DFT results

Q: What does PBEsol give for TeSe3 (P4/mmm) (remark: doubtful)?
A: The DOS within ~0.2 eV of EF is 0.501 states/eV per atom.

Q: What does LAK give for PtNi3GeSi3 (Pm) (+4.5% shear deformation between [010] and [100])?
A: The DOS within ~0.2 eV of EF is 0.274 states/eV per atom.

Task: estimate the PBEsol result for TiTaCu6 (Pmm2) (+2.4% shear deformation between [100] and [001]).
Answer: DOS within ~0.2 eV of EF 0.482 states/eV per atom, E(ε) − E(0) 1.033 meV/atom and shear stress component 1.056 GPa

Q: What does PBEsol give for Ag2InSn (P3m1) (remark: doubtful)?
A: The DOS within ~0.2 eV of EF is 0.369 states/eV per atom.